At the HSE06 level, an O vacancy with added 2 H near the interface of amorphous HfO2 on amorphous InGaZnO4 (0.8 Å into the amorphous InGaZnO4 from interface 1) (remark: one site in one model; a nearby site is lower; a lower state of another sort isn't counted; includes a wider rearrangement of the stack; a lower structure may be missing; the passivant doesn't stay bonded at the defect; not checked against measurements) shows a binding energy (positive if bound) relative to 2 separate atoms of interstitial H 5.8 Å into the amorphous InGaZnO4 (Fermi level at the VBM of amorphous InGaZnO4) of -0.59 eV, a binding energy (positive if bound) relative to 2 separate atoms of interstitial H 5.8 Å into the amorphous InGaZnO4 (Fermi level at mid-gap of amorphous InGaZnO4) of -0.59 eV and a binding energy (positive if bound) relative to 2 separate atoms of interstitial H 5.8 Å into the amorphous InGaZnO4 (Fermi level at the CBM of amorphous InGaZnO4) of -0.59 eV.